{"formula": "WMnP2", "sg": "P63/mmc", "xc": "r²SCAN", "net magnetization [μB/atom]": 0.6}